DFT results

SiO2 on Si0.75Ge0.25(001) pseudomorphic to Si, Ge atom (bonded to 3 Si at 2.39 to 2.47 Å; 2.0 Å from the defect's centre; 6.6 Å into the Si0.75Ge0.25 from the interface) at a Ge vacancy (charge -1; spin moment 1 μB; 7.7 Å into the Si0.75Ge0.25 from the interface) in a stack by hybrid DFT (HSE06) (remark: one small model of the interface; the alloy is an ordered stand-in) => net charge on Ge from ground-state IAO population analysis -0.20 e
SiO2 on Si0.5Ge0.5(001) pseudomorphic to Si, Ge atom (bonded to 2 Si at 2.36 to 2.37 Å and 2 Ge at 2.39 to 2.42 Å; 2.7 Å from the defect's centre; 7.8 Å into the Si0.5Ge0.5 from the interface) at interstitial H (charge -1; 7.9 Å into the Si0.5Ge0.5 from the interface) in a stack by hybrid DFT (HSE06) (remark: one small model of the interface; the alloy is an ordered stand-in) => net charge on Ge from ground-state IAO population analysis -0.07 e